Computed values

An O atom (bonded to 2 In, 1 Ga and 1 Zn; 3.04 Å from the defect) at an O vacancy holding two H (charge 0; as two H on metals; the missing O was bonded to 2 Ga and 1 Zn; nearest metals Ga at 1.7 Å, Ga at 1.9 Å, Zn at 2.0 Å, Zn at 3.8 Å and In at 3.9 Å) in amorphous InGaZnO4 was studied in HSE06 on r2SCAN geometries (remark: such values missed their lab check; a learned potential made the glass), where its quadrupole coupling C_Q of ¹⁷O equals 2.90 MHz.